Simulation summary

At the r2SCAN + spin-orbit coupling level, rhombohedral Cl2 Hg1 Sn1 (R-3m, no. 166) shows a valence-band spin-splitting energy of 0.00 meV, a valence-band spin-splitting constant of 0.00 eV Å, a conduction-band spin splitting Δ_c of 0.00 meV and a conduction-band spin-splitting constant α of 0.00 eV Å.

At the r2SCAN + spin-orbit coupling level, orthorhombic Ce3 N6 W1 (Cmc2_1, no. 36) shows a valence-band spin-splitting energy of 20 meV and a conduction-band spin splitting Δ_c of 29 meV.

According to r2SCAN + spin-orbit coupling, cubic Ca1 La2 Se4 (Fd-3m, no. 227) has a valence-band spin-splitting energy of 0.00 meV, a valence-band spin-splitting constant of 0.00 eV Å, a conduction-band spin splitting Δ_c of 0.00 meV and a conduction-band spin-splitting constant α of 0.00 eV Å.

According to r2SCAN + spin-orbit coupling, tetragonal Br5 Hg6 Se4 Tl1 (I4/m, no. 87) has a valence-band spin-splitting energy of 0.00 meV, a valence-band spin-splitting constant of 0.00 eV Å, a conduction-band spin splitting Δ_c of 0.00 meV and a conduction-band spin-splitting constant α of 0.00 eV Å.

According to r2SCAN + spin-orbit coupling, orthorhombic Ba3 C1 Cl4 O3 (Pnma, no. 62) has a valence-band spin-splitting energy of 0.00 meV, a valence-band spin-splitting constant of 0.00 eV Å, a conduction-band spin splitting Δ_c of 0.00 meV and a conduction-band spin-splitting constant α of 0.00 eV Å.

According to r2SCAN + spin-orbit coupling, rhombohedral zinc germanate has a valence-band spin-splitting energy of 0.00 meV, a valence-band spin-splitting constant of 0.00 eV Å, a conduction-band spin splitting Δ_c of 0.00 meV and a conduction-band spin-splitting constant α of 0.00 eV Å.

According to r2SCAN + spin-orbit coupling, monoclinic Rb3 Si1 Te3 (C2/m, no. 12) has a valence-band spin-splitting energy of 0.00 meV, a valence-band spin-splitting constant of 0.00 eV Å, a conduction-band spin splitting Δ_c of 0.00 meV and a conduction-band spin-splitting constant α of 0.00 eV Å.

According to r2SCAN + spin-orbit coupling, Pb6Se5S (C2/m) has a valence-band spin-splitting energy of 0.00 meV, a valence-band spin-splitting constant of 0.00 eV Å, a conduction-band spin splitting Δ_c of 0.00 meV and a conduction-band spin-splitting constant α of 0.00 eV Å.

According to r2SCAN + spin-orbit coupling, monoclinic O5 Te1 Zr1 (C2/c, no. 15) has a valence-band spin-splitting energy of 0.00 meV, a valence-band spin-splitting constant of 0.00 eV Å, a conduction-band spin splitting Δ_c of 0.00 meV and a conduction-band spin-splitting constant α of 0.00 eV Å.

According to r2SCAN + spin-orbit coupling, tetragonal Ca1 Ce1 O8 Pa2 (I-4m2, no. 119) has a valence-band spin-splitting energy of 0.00 meV and a conduction-band spin splitting Δ_c of 0.00 meV.

At the r2SCAN + spin-orbit coupling level, orthorhombic Bi1 Mg1 P1 Sr2 (Cmc2_1, no. 36) shows a valence-band spin-splitting energy of 7 meV, a valence-band spin-splitting constant of 0.49 eV Å and a conduction-band spin splitting Δ_c of 0.00 meV.

According to r2SCAN + spin-orbit coupling, monoclinic As1 Fe1 Te1 (P2_1/c, no. 14) has a valence-band spin-splitting energy of 0.00 meV, a valence-band spin-splitting constant of 0.00 eV Å, a conduction-band spin splitting Δ_c of 0.00 meV and a conduction-band spin-splitting constant α of 0.00 eV Å.